Computed values

Task: estimate the v2-sregTM result for Mn incorporated on the vanadium sublattice in C1 N2 V1 Zr2 in P3m1 (1/4 substitution).
Answer: D(E) averaged from about 0.4 eV below to about 0.4 eV above EF 0.302 states/eV per atom, spin polarisation in the vicinity of the Fermi level 0.04 %, total magnetic moment per cell 4.15 Bohr magnetons and largest single-site spin moment (m_max) 2.514 Bohr magnetons

Q: What does rigid-ion Morse (force field) give for Sr3Al2O6 in I4/mmm?
A: The incompressibility is 120 GPa.

Q: What does DFT (LDA) give for the K1 O2 Tl1(11-20) surface in R-3m (t_film = 3.4 Å) (remark: doubtful: it includes the strain energy of another functional's geometry)?
A: The γ_surf is 0.65 J/m².

Task: estimate the DFT-HSE06 result for the (11-20) surface of SnGe4Se2Te3 in R3m (4.1 Å film).
Answer: EA 3.80 eV

Q: What does DFT-HSE06 give for Al4 Cu1 Ni1 Pt2 in Pmmm?
A: The volume is 13.4 Å^3/atom.

Task: estimate the r2SCAN+SOC result for Ba2 Ge3 In1 Zn4 in P-4m2.
Answer: D(E) averaged from about 0.4 eV below to about 0.4 eV above EF 0.259 states/eV per atom

Task: estimate the EV93 result for a (11-20) film of Mg2InN (about 8 Å thick (on the ordered crystal's own axes), with Tl for the outermost In) (remark: doubtful).
Answer: D(E) averaged from about 0.2 eV below to about 0.2 eV above EF 0.285 states/eV per atom

Task: estimate the DFT-PBEsol result for Lu1 O8 Sc1 Ta2 in C2.
Answer: volume 11.3 Å^3/atom